Calculated properties

Within DFT (LDA), rhombohedral barium iridium fluoride (BaIrF6) (R-3m, No. 166) (uniaxially strained by +3% along [11-20]) is found to have a density of states within about 0.2 eV of the Fermi energy of 0.924 states/eV per atom, a degree of spin polarisation around E_F of -94.13 % and a maximum local spin moment of 0.650 Bohr magnetons.
Within DFT (LDA), monoclinic Ta-Pd-Hg compound Ta2Pd4Hg3 (C2/m, No. 12) (in the Ta2Pd4Au3 lattice) is found to have a density of states within about 0.2 eV of the Fermi energy of 0.567 states/eV per atom.
In4NAs3 (Pmm2) (+1.5% biaxial strain in the (001) plane) was studied in vdW-DF3-opt2, where its density of states within about 0.2 eV of the Fermi energy equals 0.043 states/eV per atom.
orthorhombic Ta-Mn-Ir-Ni compound TaMnIrNi (Pmmm, No. 47) was studied in DFT (r2SCAN), where its density of states within about 0.2 eV of the Fermi energy equals 0.500 states/eV per atom, its average Fermi velocity equals 4.134 10⁵ m/s, its degree of spin polarisation around E_F equals -74.68 % and its maximum local spin moment equals 3.170 Bohr magnetons.
Zr3Sb4 (I4/mmm) was studied in hybrid DFT (HSE06), where its density of states within about 0.2 eV of the Fermi energy equals 0.369 states/eV per atom.
Within DFT (r2SCAN), trigonal thallium copper nickel chloride (Tl2CuNiCl6) (P-3m1, No. 164) is found to have a density of states within about 0.2 eV of the Fermi energy of 0.463 states/eV per atom and a maximum local spin moment of 1.568 Bohr magnetons.
trigonal Pt-Ag-Cu-In compound PtAg2CuIn2 (P3m1, No. 156) was studied in DFT (LDA), where its density of states within about 0.2 eV of the Fermi energy equals 0.254 states/eV per atom.
Within GAM, monoclinic indium aluminum phosphide (In3Al2P5) (C2/m, No. 12) (+2.4% isotropic strain within the (001) plane) is found to have a density of states within about 0.2 eV of the Fermi energy of 0.460 states/eV per atom.
tetragonal La-Bi compound LaBi (P4/mmm, No. 123) (external pressure of 3 GPa) was studied in DFT (PBEsol), where its density of states within about 0.2 eV of the Fermi energy equals 0.478 states/eV per atom.
monoclinic PtTa2Te5Se (Cm, No. 8) was studied in hybrid DFT (HSE06), where its density of states within about 0.2 eV of the Fermi energy equals 0.178 states/eV per atom.
orthorhombic cobalt palladium germanide (Co5PdGe3) (Amm2, No. 38) was studied in DFT (r2SCAN), where its density of states within about 0.2 eV of the Fermi energy equals 0.389 states/eV per atom, its degree of spin polarisation around E_F equals -35.70 % and its maximum local spin moment equals 1.433 Bohr magnetons.
Within hybrid DFT (HSE06), tetragonal zirconium gallium silicide (Zr4GaSi) (I422, No. 97) (external pressure of 1.5 GPa) is found to have a density of states within about 0.2 eV of the Fermi energy of 0.584 states/eV per atom.